Simulation summary

At the r2SCAN+rVV10 level, zinc blende GaN with Ca on 12.5% of the cation sites and Hf on 12.5% of the cation sites (stress-free, one quasi-random Ga36Ca6Hf6N48 cell) shows an average Bader charge of Ga of 1.62 e, an average Bader charge of Hf of 2.29 e, an average Bader charge of Ca of 1.44 e and an average Bader charge of N of -1.68 e.
According to HSE06, the (As_Si–V_O) defect complex in quartz (silicon dioxide) (P3221, no. 154) (charge 0, spin 1/2, about C1 symmetry, nucleus: O with 2 Si at 1.62 Å, 1.62 Å from the atom with the most spin, the lower in isotropic coupling's size of 2 such) has an oxygen-17 hyperfine interaction tensor eigenvalue closest to zero of -41.5 MHz, a principal component of A(¹⁷O) with the second-largest magnitude of -42.5 MHz, a ¹⁷O HFC principal value A_ii (greatest in magnitude) of -69.4 MHz and a core contribution to the ¹⁷O Fermi contact term of 6.33 MHz.
According to r2SCAN+rVV10, the reaction P=O + NH3 → P(NH2)-OH of one molecule with one P=O bond in Si28B6P4O75 glass (a borophosphosilicate with Si, B and P in the atomic proportions 14:3:2) (at one 1.45 Å bond picked for a low transition state, with the attacked P bonded to O at 1.45, O at 1.56, O at 1.57 and O at 1.58 Å, and the double bond's O to P at 1.45 Å, the 1st of 2 such, at the transition state) (remark: the glass is a bond-switching model) has an imaginary vibrational frequency with the remaining glass atoms frozen of 1282 1/cm, a distance from the attacked P to the double bond's O of 1.56 Å, a P···N separation of the attacked centre and the guest molecule's N of 1.85 Å, an interatomic distance between the reacting molecule's N and the migrating H of 1.36 Å and a distance from the double bond's O to the transferred H of 1.19 Å.
According to B3LYP-D4/C-PCM, the third transition state in the aqueous oxidation of the Ge-Si bond of Ge(SiH3)(OH)2-SiH3 (a cluster model of SiGe) by H2O2 with NH3 (3 further explicit waters, etchant at 1 mol/L, its parts already together, multistep oxidation; at this point: Ge-O forms, Si-O forms and O-O breaks) has a Ge–Si distance to the leaving group of 3.569 Å, a magnitude of the imaginary wavenumber of 438 1/cm, a length of the partially formed Ge-O bond of 2.749 Å and a bond angle between the attacking and departing groups of 28 degrees.
According to r2SCAN with half a core hole, an O atom (neighbours Zn at 2.06 Å (which has 4 O), In at 2.07 Å (4 O), In at 2.09 Å (5 O)) in low-density non-crystalline InGaZnO4 (mass density 4.75 g/cm³) (pristine, quenched model 4, 1 eV broadening, energies calibrated against the measured ZnO peak) (remark: not checked against measurements; a learned potential made the glass) has an oxygen K-edge photoabsorption cross section at peak 1 of 4 of 1.00 Mb, an O K-edge absorption cross section at the 2nd of 4 peaks of 0.61 Mb, an oxygen K-edge X-ray absorption cross section at peak 3 of 4 of 0.71 Mb and an O K-edge absorption cross section at the 4th of 4 peaks of 0.60 Mb.
At the harmonic transition-state theory on RPBE//rev-vdW-DF2 level, *RuO(OH) → *RuO2 + *H over Ru(0001) shows a log10 of the forward rate coefficient in s⁻¹ at 200 °C of 4.0, a log10 of the forward rate coefficient in s⁻¹ at 300 °C of 5.6, a log10 of the forward rate coefficient in s⁻¹ at 400 °C of 6.8 and a log10 of the backward rate constant in site⁻¹ s⁻¹ at 300 °C and unit coverages of 6.7.
According to TASK, nitrogen vacancy near the Al2O3/GaN(0001) interface (GaN side of interface 2, the N-face (000-1) of GaN facing Al2O3, 6.2 Å in, 4 Ga neighbours) (remark: one site in one model; shallow levels aren't counted) has a stable defect charge at E_F − E_V = 0, with E_V that of GaN of 1 e and a stable charge state for the Fermi level at the GaN conduction band minimum of -1 e.
According to PBEsol ΔSCF on r2SCAN+rVV10 geometries, a surface Zr atom (bonded to 6 O, and to F of the adsorbate; 1.2 Å below the adsorbate-free surface's top heavy atom) beside reacted F2 (split into 2 × F (on Zr)) on clean m-ZrO2(-111) (at a coverage of 0.75/nm²) (remark: its lab check passed, but had no case like this; other products may be lower; less sure for a transition metal in a compound) has a Zr 3d5/2 chemical shift referenced to the substrate's own Zr 3d5/2 line of 0.36 eV.
According to transition-state theory on rev-vdW-DF2//r2SCAN+rVV10, the ligand transfer F* + SiHCl(CH3)2 → Cl* + SiHF(CH3)2, which hands Cl to a top Hf atom (originally bonded to 5 F and 3 O) on fluorinated m-HfO2(-111) with 18.3 F/nm² (surface unit cell of 1.31 nm²) (remark: r2SCAN+rVV10 missed its lab check on barriers; a lower path may exist; the starting site has a lower form; the surface is metastable, as it has a lower form) has a log10 of the pseudo-first-order rate constant in s⁻¹ per free site, from the gas at 1 Torr and 150 °C of -13.3, a log10 of the pseudo-first-order rate constant in s⁻¹ per free site, from the gas at 1 Torr and 250 °C of -10.7, a log10 of the pseudo-first-order rate constant in s⁻¹ per free site, from the gas at 1 Torr and 350 °C of -8.9, a log10 of the unimolecular rate constant in s⁻¹ at 150 °C, adsorbed state to transition state of -6.4, a log10 of the unimolecular rate constant in s⁻¹ at 250 °C, adsorbed state to transition state of -2.7 and a log10 of the unimolecular rate constant in s⁻¹ at 350 °C, adsorbed state to transition state of -0.2.
According to harmonic transition-state theory on optB88-vdW//rev-vdW-DF2, AlClF2(ads) → AlClF(ads) + F(ads) on Al-terminated RuAl(100) (remark: the same calculation in rev-vdW-DF2 missed its lab check on barriers) has a log10 of the forward rate coefficient in s⁻¹ at 200 °C of 1.6, a log10 of the forward rate coefficient in s⁻¹ at 300 °C of 3.6, a log10 of the forward rate coefficient in s⁻¹ at 400 °C of 5.0, a log10 of the backward rate constant in site⁻¹ s⁻¹ at 300 °C and unit coverages of 8.6 and a log10 of the reactive uptake coefficient per gas-surface collision at T = 300 °C of 0.0.
According to TASK, N on O's site with added H near the interface of amorphous Al2O3 on bixbyite In2O3(001) (7.2 Å into the bixbyite In2O3 from interface 1) (remark: one site in one model; a metastable level in HSE06; the passivant doesn't stay bonded at the defect; an unsure charge correction; the same calculation in HSE06 missed its lab check) has an ε(+4/+3) − E_VBM of bixbyite In2O3 of 0.78 eV.
According to PBEsol ΔSCF on r2SCAN+rVV10 geometries, an F atom (bonded to C; one of 5 alike) of intact adsorbed hexafluoroacetylacetone (enol) on clean W(110) (at a coverage of 0.88/nm²) (remark: not checked against measurements) has a core-level F 1s binding-energy shift (relative to F bonded to C in gaseous Hhfac, 1.34 Å from its heavy neighbour, after adding the adsorbate-free surface's work function) of -2.09 eV.
According to scalar-relativistic r2SCAN, an isolated system of one neutral helium atom and one neutral rhodium atom (lowest state found, referenced to the free atoms) (remark: not checked against measurements) has a two-body interaction energy at 0.07 Å separation of 10565.1 eV, a two-body interaction energy at 0.1 Å separation of 6144.3 eV, a two-body interaction energy at 0.125 Å separation of 4239.5 eV, a two-body interaction energy at 0.15 Å separation of 3070.5 eV, a two-body interaction energy at 0.2 Å separation of 1800.0 eV and a two-body interaction energy at 0.25 Å separation of 1169.6 eV.
According to PBE0-D3(BJ)//ωB97X-D3(BJ), the gas-phase dissociation AsHF2 → AsF2 + H (remark: not checked against measurements) has a bond dissociation energy at 0 K of 2.74 eV.
According to RPBE, Co substituting for Sc at the Σ3 (112)[1-10] symmetric tilt grain boundary in L1_2 Al3Sc (Γ = 1/1.64 atoms/nm²) (remark: not checked against measurements) has an energy of the solute at its most stable segregation site minus that on a substitutional site in bulk Al3Sc of -1.05 eV.
According to scalar-relativistic CCSD(T), an isolated system of one neutral antimony atom and one neutral lutetium atom (lowest state found, referenced to the free atoms) (remark: not checked against measurements) has a two-body interaction energy at 1.1 Å separation of 181.5 eV, a two-body interaction energy at 1.2 Å separation of 120.6 eV, a two-body interaction energy at 1.3 Å separation of 80.36 eV, a two-body interaction energy at 1.4 Å separation of 53.28 eV, a two-body interaction energy at 1.5 Å separation of 35.30 eV and a two-body interaction energy at 1.6 Å separation of 23.30 eV.
At the ωB97M-V with measured sublimation enthalpies level, the reaction 3 MoO2Cl2(g) + 4 H2(g) → Mo(s) + 2 MoOCl3(g) + 4 H2O(g) (remark: this method missed its lab check) shows an enthalpy of reaction at 298 K of -1.81 eV.
According to r2SCAN+rVV10, wurtzite GaN with 16.7% In on the cation sublattice ((0001)-oriented film at 0% biaxial strain, single Ga40In8N48 special quasirandom structure) has an ECN(Ga) of 4.0, an average bond length of Ga of 1.953 Å, an ECN(In) of 4.0, an average bond length of In of 2.120 Å, an ECN(N) of 3.9 and an average bond length of N of 1.970 Å.
At the LAK level, F_O in the Mo(110)/a-SiO2/Mo(110) stack with 1.8 excess O per nm² (within the amorphous SiO2 layer, d = 4.6 Å from the electrode's outermost plane, interface 1, 2 Si neighbours, 8.9×10¹³ cm^-2) (remark: one site in one model; includes another atom's leaving its site) shows a defect-induced gain in Bader electrons of the electrode of -0.76 and a Bader partial charge of F of -0.87 e.
At the scalar-relativistic LDA level, an isolated system of one neutral hydrogen atom and one neutral rhodium atom (collision: head-on, energy: CM frame, electronic state: lowest found) (remark: not checked against measurements) shows a minimum internuclear distance at a collision energy of 1 eV of 1.045 Å, a minimum internuclear distance at a collision energy of 3 eV of 0.988 Å, a minimum internuclear distance at a collision energy of 10 eV of 0.863 Å, a minimum internuclear distance at a collision energy of 30 eV of 0.701 Å, a minimum internuclear distance at a collision energy of 100 eV of 0.508 Å and a minimum internuclear distance at a collision energy of 300 eV of 0.343 Å.
At the r²SCAN level, the β-Sn (334)[1-10] symmetric tilt grain boundary (remark: not checked against measurements) shows a Griffith work of fracture of the perfect crystal on the boundary planes of 0.99 J m-2.
According to scalar-relativistic r2SCAN, an isolated system of one neutral antimony atom and one neutral rhenium atom (positive sign corresponds to δ+ on Re, lowest electronic state obtained) has a permanent dipole moment (PDM) at R = 1.5 Å of -0.83 D, a permanent dipole moment (PDM) at R = 1.6 Å of -0.36 D, a permanent dipole moment (PDM) at R = 1.8 Å of 0.72 D, a permanent dipole moment (PDM) at R = 2 Å of 0.89 D, a permanent dipole moment (PDM) at R = 2.2 Å of 0.90 D and a permanent dipole moment (PDM) at R = 2.4 Å of 2.40 D.
At the rev-vdW-DF2 level, the reaction SiCl2(CH3)2* → SiCl2CH3* + CH3* on Ir(111) (remark: not checked against measurements) shows a reaction energy with each species adsorbed separately of -1.07 eV.
According to rev-vdW-DF2, B2 IrAl (Pm-3m) has a top of the phonon spectrum, neglecting LO/TO splitting of 424 1/cm, a zero-point vibrational energy (ZPVE) of 0.041 eV per atom and a lattice vibrational entropy at T = 298 K per mol of formula units of 55.9 J/(mol K).